At the PBEsol level, intermetallic Ru₃Cu₂Co₂ (C2/m, No. 12) shows an average distance from the Cu site to its 12 nearest neighbors of 2.590 Å.
According to PBEsol, intermetallic Co₄PdCu (Cm, No. 8) has an average distance from the Cu site to its 12 nearest neighbors of 2.518 Å.
At the r2SCAN level, intermetallic Cu₂Al (C2/c, No. 15) shows an average distance from the Cu site to its 12 nearest neighbors of 2.596 Å.
According to PBEsol, intermetallic Mn₃Cu₁₁ (C2/m, No. 12) has an average distance from the Cu site to its 12 nearest neighbors of 2.552 Å.
According to PBEsol, Co4Cu5Ni (P2/m) has an average distance from the Cu site to its 12 nearest neighbors of 2.491 Å.
At the r2SCAN level, intermetallic Nb₄Ru₅Cu (C2/m, No. 12) shows an average distance from the Cu site to its 12 nearest neighbors of 2.802 Å.
At the PBEsol level, intermetallic FeCu₂ (P2₁/m, No. 11) (remark: not the ground state) shows an average distance from the Cu site to its 12 nearest neighbors of 2.525 Å.